First-principles data

BaCa2OPb in No. 123 / PBE / calculated HOMO-LUMO gap: 0.000 eV
Cd3S2Se in P-3m1 / PBEsol / calculated E_gap: 0.00 eV